## GeSiS3 [P2_1/c], ultrathin sheet, 2 layers
DFT (LDA) results
E_vac − E_CBM: 3.88 eV